Calculations on a bilayer of WSSe (Se-W-S from the bottom) on MoSe2 midway between AbA BcB and AbA CaC stacking (sites lettered from the bottom, anions in capitals, strained to a common lattice) with optB86b-vdW (remark: not checked against measurements; sensitive to the choice of valence shells) yield a total energy relative to the AbA BcB configuration of 14.40 meV per unit cell and a perpendicular distance between facing atomic planes of neighbouring layers of 3.326 Å.

With rev-vdW-DF2, we obtain for a bilayer of WSSe (Se-W-S from the bottom) on MoSSe (S-Mo-Se from the bottom) in AbA CaC stacking (sites lettered from the bottom, anions in capitals, strained to a common lattice) (remark: not checked against measurements; sensitive to the choice of valence shells) a total energy relative to the AbA BcB configuration of -0.87 meV per unit cell and a perpendicular distance between facing atomic planes of neighbouring layers of 3.222 Å.